GGA-PBEsol predicts that BiCo<sub>2</sub>AsS<sub>2</sub> [P2<sub>1</sub>, No. 4] (remark: doubtful: the gap is so narrow that the bands may be inverted) has a directional harmonic mean hole mass ⟨1/m<sub>h</sub>*⟩⁻¹ of 0.445 m0.
GGA-PBEsol predicts that BiLaO<sub>3</sub> [C2/m, No. 12] has a volume per atom of 17.8 Å³/atom.
GGA-PBEsol gives OsPd8 [I4/mmm] a C<sub>33</sub> of 290.6 GPa, a C<sub>44</sub> of 105.1 GPa, an isotropic Poisson ratio (VRH) of 0.346, a longitudinal wave velocity of the polycrystalline aggregate of 4.938 km/s, a polycrystalline shear wave velocity of 2.396 km/s and an elastic Debye temperature θ<sub>D</sub> of 329.1 K.
r2SCAN meta-GGA predicts that B<sub>2</sub>PSb [R3m, No. 160] has a K<sub>0</sub> of 128 GPa.
HSE06+BSE gives BeCu2F4 [I-42m] an E<sub>b</sub>^exc of the direct-exciton ground state of 0.867 eV.
GGA-PBEsol gives Co<sub>2</sub>IrRu<sub>3</sub>Nb<sub>2</sub> [Pmm2, No. 25] (at 5 gigapascals) a DOS near E<sub>F</sub> (about ±0.2 eV) of 0.948 states/eV per atom.
r2SCAN meta-GGA predicts that Cu<sub>5</sub>Rh [P2/m, No. 10] has a volume per atom of 11.9 Å³/atom.
SCAN+rVV10 gives Cr<sub>4</sub>Ba<sub>2</sub>As<sub>4</sub>N [Pmmm, No. 47] (spin-paired calculation) a theoretical band-gap energy of 0.00 eV.